Calculated properties

Crystal	Space group	Case	Theory	Remark	Result
low-density amorphous InGaZnO4 (4.75 g/cm³)	-	Zn atom (bonded to 3 O and 1 H; to 4 O without the defect; 1.87 Å from the defect) at an O vacancy holding two H (charge 0; as two H on metals; the missing O was bonded to 1 In and 3 Zn; nearest metals Zn at 1.8 Å, In at 1.9 Å, Zn at 2.0 Å, Zn at 3.2 Å and Zn at 3.2 Å)	DFT (r2SCAN)	such values missed their lab check; a learned potential made the glass; includes a lasting rearrangement of the glass	nuclear quadrupole coupling constant C_Q of ⁶⁷Zn -33.9 MHz; electric field gradient asymmetry parameter 0.62
gaseous Co(O2CH)	-	name: (formato)cobalt	binary-encounter-Bethe (BEB) theory on Hartree-Fock orbitals with an ωB97M-V threshold	not checked against measurements	Maxwell-averaged electron ionisation rate coefficient ⟨σv⟩ at T_e = 2 eV 1.6e-16 m³/s; Maxwell-averaged electron ionisation rate coefficient ⟨σv⟩ at T_e = 3 eV 1.3e-15 m³/s; Maxwell-averaged electron ionisation rate coefficient ⟨σv⟩ at T_e = 5 eV 8.5e-15 m³/s
the gas-phase protolysis Cu(dmap)2 + HCOOH → Cu(HCOO)(dmap) + Hdmap	-	Hdmap: 1-dimethylamino-2-propanol, dmap: 1-dimethylamino-2-propoxide	PW6B95-D3(BJ)//ωB97X-D3(BJ)	the same calculation in ωB97M-V missed its lab check on transition metals' reaction enthalpies	heat of reaction ΔH at 298 K 6.2 kJ mol⁻¹
α-Al2O3	R-3c	C on Al's site next to Mg on Al's site, charge +3, spin 3/2, about C1 symmetry, nucleus: Al with 6 O at 1.83 to 2.02 Å, 2.02 Å from the atom with the most spin	DD-PBE0 on HSE06 geometries	the ground state is unsure; the isotropic part lacks core polarization	²⁷Al isotropic hyperfine coupling constant -11.5 MHz; ²⁷Al anisotropic hyperfine constant b (A∥ = a + 2b) -0.15 MHz